Simulation summary

With SCAN, we obtain for the (100) surface of HgBa<sub>2</sub>AsSb (P2<sub>1</sub>/m) (thickness t = 15.3 Å) an electron affinity (EA) of 2.54 eV.

Calculations on Sc<sub>5</sub>SeS<sub>4</sub> (R-3m) with BEEF-vdW yield a near-Fermi-level density of states (DOS, window half-width ≈ 0.4 eV) of 0.591 states/eV per atom.

Calculations on Cl substituting for O (3-fold site) in orthorhombic CuGeO3 (Pmma) (1 in 24) with rVV10 (remark: not the ground state) yield a calculated occupied-unoccupied gap of 0.000 eV.

Calculations on intermetallic Zr<sub>5</sub>RhZn<sub>4</sub> (P4/mmm) with DFT-PBEsol yield an enthalpy of formation of -0.39 eV per atom.